{"formula": "rocksalt indium mononitride", "case": "(001)-plane biaxial strain: +1.5%, cell clamped out of plane", "xc": "PBEsol", "mean distance to the nearest neighbour [Å]": 2.325, "shortest distance from In to its first shell of neighbours [Å]": 2.325, "longest distance from In to its first shell of neighbours [Å]": 2.360}